DFT results

formula, symmetry, theory, remark, formation energy referenced to the P4/nmm phases of BaMgPb and BaMgGe [meV atom⁻¹]
Ba4Mg4Pb3Ge, "I4mm, tetragonal", rSCAN, doubtful: it includes the strain energy of another functional's geometry, 12.32